First-principles data

## C at the Σ9 (221)[1-10] symmetric tilt grain boundary in fcc Ir, one solute atom per 0.89 nm²
RPBE results
remark: the same calculation in r2SCAN missed its lab check
energy change on moving the solute from an interstitial site in bulk Ir to the most stable segregation site: -1.52 eV